DFT results

[rev-vdW-DF2] surface reaction CH2CHCH2O* + O* ⟶ CH2CHCHO* + OH* on the Rh(111) slab (remark: this method missed its lab check): activation barrier from the separately adsorbed reactants = 1.16 eV
[r2SCAN meta-GGA] molybdenum (space group Im-3m, No. 229), Al_Mo–F_Mo pair (with F off-center), cell with 108 lattice sites, actual separation 3.33 Å, nominal site separation 2.73 Å, 1 bridging host atom, F 5-fold coordinated to Mo (remark: this method missed its lab check on indium's pairs in Cu and Ag; may include binding to the vacancy beside F; may not be converged with the k-mesh): binding energy (positive if they attract) = 0.048 eV
[r2SCAN meta-GGA] a-InGaZnO4 (low density, 5.53 g/cc), Zn atom (bonded to 4 O; 3.97 Å from the defect) at interstitial H (charge -1; as H on metal; nearest metals Zn at 1.7 Å, In at 1.9 Å, Zn at 2.9 Å, In at 2.9 Å and In at 3.4 Å) (remark: not checked against measurements; a learned potential made the glass; usually not the lowest form at this charge; without the cell's charged background, about 0.2 eV higher per unit of positive charge; with the core hole its sign may differ): initial-state Zn 1s binding-energy shift (relative to its element's mean in the defect-free film) = 0.00 eV, initial-state Zn 1s binding-energy shift (relative to the same atom without the defect) = -0.22 eV
[rev-vdW-DF2] SiH2Cl/Ir(111) (remark: this method missed its lab check): formation energy (against SiH4(g), HCl(g) and H2(g)) = -2.39 eV
[r2SCAN meta-GGA] indium gallium oxide (amorphous, 2 In per 1 Ga), O atom (bonded to 4 In; 3.24 Å from the defect) at interstitial H (charge +1; as a hydroxyl; nearest metals Ga at 2.3 Å, Ga at 2.5 Å, In at 2.7 Å, In at 3.1 Å and In at 3.3 Å) (remark: not checked against measurements; a learned potential made the glass; includes a lasting rearrangement of the glass; without the cell's charged background, about 0.2 eV higher per unit of positive charge; with the core hole its sign may differ): initial-state O 1s binding-energy shift (relative to its element's mean in the defect-free film) = 0.24 eV, initial-state O 1s binding-energy shift (relative to the same atom without the defect) = 0.19 eV
[optB88-vdW//r²SCAN+rVV10] a-SiO2 substrate with 4.1 Si-CH3 sites per square nanometre, MoCl5 adsorbed, 1.45 nm² periodic slab model (remark: not checked against measurements; one patch of a glass that a learned potential made; the slab may have a lower form): molecular adsorption energy (negative if bound) = -0.71 eV
[r2SCAN meta-GGA] non-crystalline In–Ga–Zn oxide with [In]:[Ga]:[Zn] = 2:1:1, Ga atom (bonded to 5 O; 3.41 Å from the defect) at interstitial H (charge -1; as H on metal; nearest metals In at 1.7 Å, In at 2.1 Å, Zn at 2.5 Å, In at 3.2 Å and In at 3.4 Å) (remark: such values missed their lab check; a learned potential made the glass; usually not the lowest form at this charge; includes a lasting rearrangement of the glass): quadrupole coupling C_Q of ⁷¹Ga = -13.9 MHz, field-gradient asymmetry η = 0.32
[DFT (PBEsol)] clean, 2×1-reconstructed (001) face of silicon, band of the rock of SiH2 bonded to Si (mixed with the wag of SiH2 bonded to Si; one mode per cell) at the reacting site after the step Si2H6(g) → Si2H5* + H* (at the two atoms of one dimer (bare Si and bare Si)), slab model with a cell area of 2.4 nm² (remark: not checked against measurements; the product may have lower forms; rough, from few k-points): infrared intensity (per cell, summed over both in-plane directions) = 65 km/mol
[PBE0-D3(BJ)//ωB97X-D3(BJ)] gas-phase dissociation ZnMe2(OMe2) → ZnMe2 + Me2O (remark: not checked against measurements): bond dissociation energy at 0 K = 0.22 eV
[r²SCAN-D4/SMD//B3LYP-D4 with no outer waters] aqueous conversion of [VCl(OH)2(H2O)3] (octahedral, triplet) to [VCl(OH)2(H2O)2] (trigonal bipyramidal, triplet), equation balanced using liquid H2O (remark: not checked against measurements): standard Gibbs energy change at 25 °C = 3.8 kJ/mol
[r2SCAN meta-GGA] wurtzite GaN alloyed with Yb at 25% of the cation sites, cell and ions relaxed to zero stress, one Ga36Yb12N48 SQS cell, single ferroelectric domain (remark: not checked against measurements): elastic constant C11 = 273 GPa, elastic constant C12 = 131 GPa, elastic constant C13 = 115 GPa, elastic constant C33 = 253 GPa, elastic constant C44 = 75 GPa
[rev-vdW-DF2] conversion of the adsorbates Al(CH3CH(CH2)CH3)3 and CuCl into the adsorbates Al(CH3CH(CH2)CH3)3Cl and Cu on θ-CuAl2(001) terminated by aluminum (remark: this method puts whole depositions too far uphill; the surface itself rearranges): reaction energy (each species adsorbed separately) = -0.07 eV
[LC-ωPBE-D3(BJ)/SMD//B3LYP-D4 with no outer waters] the aqueous conversion of [Fe(C4H4O5)(H2O)4]⁺ (octahedral, sextet, ligand bound by 1 alcohol O and 1 carboxyl O, protonated at carboxyl O) to [Fe(C4H4O5)(H2O)3]⁺ (octahedral, sextet, ligand bound by 1 alcohol O and 2 carboxyl O, protonated at carboxyl O), balanced by liquid water; ligand, in any protonation state: L-malate (remark: not checked against measurements): standard Gibbs energy change at 25 °C = 8.3 kJ/mol
[r²SCAN on HSE06 geometries] h-BN (space group P63/mmc), vacancy of B next to interstitial H, at the measured lattice, charge -1, spin 1/2, about C2v symmetry, nucleus: B with 3 N at 1.39 to 1.47 Å, 1.39 Å from the atom with the most spin, mean of 2 alike (remark: in a test radical the isotropic part was over 25% off the all-electron value): isotropic ¹¹B hyperfine coupling a = -12.5 MHz, axial ¹¹B hyperfine coupling b (A∥ = a + 2b) = 3.16 MHz
[transition-state theory on optB88-vdW//r²SCAN+rVV10 (no better than guessing on published processes)] bare W(110) versus amorphous Si3N4 with 4.3 NH2 and 4.3 NH per nm², initial uptake of HfI4 after the inhibitor acetic acid (100 Pa; a full layer wherever it stays), under 10 Pa of precursor (remark: r2SCAN+rVV10 missed its lab check on sticking probabilities; first steps on ideal surfaces, not a film's selectivity; one patch of a glass that a learned potential made; the slab has a lower form; this approach missed its lab check on selectivity; uptake on Si3N4 may be too low; uptake on W(110) may be too low): log10 of the uptake rate on W(110) over that on Si3N4 (250 °C) = -34.5, log10 of the uptake rate on W(110) over that on Si3N4 (350 °C) = -28.9
[RPBE at r²SCAN's lattice] hafnia (space group Pca2_1, No. 29), Si-for-Hf substitution complexed with an Al-for-Hf substitution, charge -3, C1 symmetry, local vibrational mode: the 2nd highest of 2 (remark: its lab check passed, but had no case like this; may lie within the host's longitudinal optical band): harmonic wavenumber = 774 cm-1
[r2SCAN meta-GGA] gallium zinc oxide (amorphous, 1 Ga per 1 Zn), Zn atom (bonded to 4 O; to 5 O without the defect; 2.90 Å from the defect) at an O vacancy holding two H (charge +2; as one H on metal and a hydroxyl; the missing O was bonded to 2 Ga and 2 Zn; nearest metals Ga at 1.8 Å, Zn at 2.6 Å, Zn at 2.9 Å, Ga at 3.0 Å and Zn at 3.1 Å) (remark: not checked against measurements; a learned potential made the glass; without the cell's charged background, about 0.2 eV higher per unit of positive charge; with the core hole its sign may differ): initial-state Zn 1s binding-energy shift (relative to its element's mean in the defect-free film) = 0.15 eV, initial-state Zn 1s binding-energy shift (relative to the same atom without the defect) = 0.20 eV
[HSE06 ΔSCF on r²SCAN geometries] anatase (titania), N-for-O substitution complexed with a N-for-O substitution, charge +2, atom: N with 1 N at 1.24 Å and 3 Ti at 1.99 to 2.73 Å, part of the defect (remark: such values missed their lab check): core-level N 1s binding-energy shift (relative to N on O's site at charge -1) = 4.47 eV
[ωB97M-V//ωB97X-D3(BJ)] gaseous Ta(NEt)H3, name: (ethylimido)trihydridotantalum: Ta 5d share of the extra electron's orbital in the relaxed anion = 85 %, H 1s share of the extra electron's orbital in the relaxed anion = 6 %, share of the extra electron's orbital in the relaxed anion that lies outside the free atoms' occupied shells = 4 %, root-mean-square radius of the extra electron's orbital in the relaxed anion = 1.6 Å
[rev-vdW-DF2] sublimation Ga2(C2H7N2)2(Me)4(s) → Ga2(C2H7N2)2(Me)4(g) (C2H7N2 has SMILES CN(C)[NH-]), P-1 phase, molecular solid, 1 formula unit in each primitive cell (remark: this method missed its lab check on differences between like compounds; this functional's sublimation energies depend on the pseudopotentials): static sublimation energy (no vibrations) = 99.9 kJ/mol, sublimation enthalpy at 298 K = 94.4 kJ/mol, energy to separate the crystal into unrelaxed molecules = 104.1 kJ/mol, energy change of a free molecule on relaxing from its shape in the crystal = -4.2 kJ/mol
[vdW-DF2] octafluorocyclobutane adsorbed on bare TiN(100), non-dissociative adsorption, θ = 0.86 nm⁻² (remark: the same calculation in r2SCAN+rVV10 missed its lab check; at best metastable, as a reacted form is lower in r2SCAN+rVV10): adsorption energy (negative if bound) = -0.36 eV
[ωB97M-V/SMD//B3LYP-D4 with no outer waters] aqueous conversion of [MoO3Cl]⁻ (tetrahedral, singlet) to [MoO2Cl(OH)2]⁻ (trigonal bipyramidal, singlet), equation balanced using liquid H2O (remark: not checked against measurements): standard Gibbs energy change at 25 °C = 17.5 kJ/mol
[DFT (PBEsol)] 4H-silicon carbide, interstitial Ar atom, lowest-energy structure on the migration pathway (remark: not checked against measurements): relaxation volume (charge 0) = 19.2 Å³
[rev-vdW-DF2] Ni5P2 (space group P6_3cm, No. 185) (remark: not checked against measurements; has imaginary modes): harmonic free energy of formation at 200 °C (from solid Ni and black phosphorus) = -0.467 eV/atom, harmonic free energy of formation at 300 °C (from solid Ni and black phosphorus) = -0.470 eV/atom, harmonic free energy of formation at 400 °C (from solid Ni and black phosphorus) = -0.472 eV/atom
[LC-ωPBE-D3(BJ)/SMD//B3LYP-D4 with no outer waters] the aqueous conversion of [Ce(OH)4(H2O)2] (distorted octahedral, singlet) to [Ce(OH)4(H2O)3] (pentagonal bipyramidal, singlet), balanced by liquid water (remark: not checked against measurements): standard Gibbs energy change at 25 °C = 25.6 kJ/mol
[ωB97M-V//ωB97X-D3(BJ)] gas-phase dissociation GeMeBr⁻ → GeBr⁻ + CH3 (remark: not checked against measurements): dissociation energy at 0 K = 2.45 eV
[ωB97M-V//ωB97X-D3(BJ)] electron-induced heterolytic cleavage FeI(CO)4 → Fe(CO)4⁺ + I⁻ in the gas phase (remark: not checked against measurements; far from the other functionals; a ground state's spin is unsure): thermochemical threshold energy at 0 K = 6.21 eV
[r²SCAN+rVV10] NH3 adsorbate on the clean (110) face of rutile-structured SnO2, non-dissociative adsorption, θ = 0.78 nm⁻² (remark: depends on the slab's thickness): adsorption energy (negative if bound) = -1.98 eV
[r2SCAN meta-GGA] non-crystalline In–Ga–Zn oxide with [In]:[Ga]:[Zn] = 5:1:3, In atom (bonded to 5 O; 3.77 Å from the defect) at interstitial H (charge -1; as H on metal; nearest metals Zn at 1.7 Å, Ga at 1.7 Å, Zn at 2.8 Å, Zn at 2.9 Å and Ga at 3.1 Å) (remark: not checked against measurements; a learned potential made the glass; usually not the lowest form at this charge; includes a lasting rearrangement of the glass; without the cell's charged background, about 0.2 eV higher per unit of positive charge; with the core hole its sign may differ): initial-state In 1s binding-energy shift (relative to its element's mean in the defect-free film) = 0.22 eV, initial-state In 1s binding-energy shift (relative to the same atom without the defect) = -0.04 eV
[B2GP-PLYP-D3(BJ)//ωB97X-D3(BJ)] gaseous Fe(CO)3(PH3), name: tricarbonyl(phosphine)iron (remark: not checked against measurements; the double hybrid and the other functionals disagree; a ground state's spin is unsure; spin-contaminated): adiabatic electron affinity = 3.56 eV
[rev-vdW-DF2//r²SCAN+rVV10] SiH2Cl2 adsorbed on fluorinated wurtzite ZnO(10-10), with 11.9 F per nm², coverage 0.75 per nm², reacted: split into SiH2FCl (with F from the surface, unbound) and Cl (on Zn), 1 Si-Cl bond opened (remark: not checked against measurements; the surface is metastable, as it has a lower form; other products may be lower): reactive adsorption energy from the gas (negative if exothermic) = -1.27 eV
[RPBE on r²SCAN geometries] Ir at an Ta site in a-Ta50Si20N30, mean of the per-site values (remark: not checked against measurements; a learned potential made the glass; sites were chosen for an easy hop of the host's atom): binding energy to a neighbouring Ta vacancy (positive if they attract) = 0.10 eV, barrier to hop into a neighbouring Ta vacancy = 1.02 eV, activation energy of the vacancy hop relative to Ta's own (barrier difference less binding) = -0.69 eV